Calculations on orthorhombic Rb3AlSb2 (Ibam) with r2SCAN+rVV10 yield a V/N of 40.3 Å³/atom.

With DFT-r2SCAN, we obtain for MgTiB4 (Immm) a V/N of 9.0 Å³/atom.